Simulation summary

Cu2I3 (Cc), Hg_Cu (site 2 of 2), 1 in every 12 substituted; OFR2 (remark: doubtful: it includes the strain energy of another functional's geometry); ΔE_sub: -0.24 eV
Sb2AsS2 (C2/m), Ir_Sb (5-fold site), 1 in every 12 substituted; HSE06+D3(BJ); ΔE_sub: 0.55 eV
Mo2CoNiSi2 (R3m), Zn_Si (4-fold site), 1 in every 8 substituted; LDA (remark: doubtful: it includes the strain energy of another functional's geometry); ΔE_sub: 0.70 eV
CaCuSn (P4/nmm), Mn_Cu, 1 in every 8 substituted; r²SCAN; ΔE_sub: -0.03 eV
Ta2Ru3Co3 (P4mm), Ni substituting for Co (next to 4 Co, 4 Ru and 4 Ta), 1 in 12; r²SCAN+rVV10; ΔE_sub: -0.51 eV
HfSi2C3 (P3m1), Ta_Si (site 3 of 4), 1 in every 16 substituted; PET-OMat-S (machine-learned potential); ΔE_sub: 1.03 eV
In3Al2As2Sb3 (Cm), Zn_Al (site 2 of 2), 1 in every 6 substituted; GGA-PBEsol; ΔE_sub: 0.30 eV
V7Mo (R-3m), Ta_Mo, 1 in every 4 substituted; HSE (remark: doubtful: it relaxed to a cell whose proportions differ from the given one's by over 8%); ΔE_sub: 0.62 eV
TaCr2 (Fd-3m), Mo substituting for Ta, 1 in 8; HSE; ΔE_sub: 1.01 eV
ScIn2AlO6 (C2/m), As_O (3-fold site), 1 in every 24 substituted; r²SCAN+D3(BJ)-ATM (remark: doubtful: it includes the strain energy of another functional's geometry); ΔE_sub: 6.60 eV
Zr3Pt2AuAl3 (P31m), Pd_Pt, 1 in every 6 substituted; MACE-MPA-0 (machine-learned potential) (remark: doubtful: it relaxed to a cell whose proportions differ from the given one's by over 8%); ΔE_sub: 0.86 eV
Li2Sn2Se3 (P-1), Na substituting for Li, 1 in 10; HSE (remark: doubtful: it includes the strain energy of another functional's geometry); ΔE_sub: 0.50 eV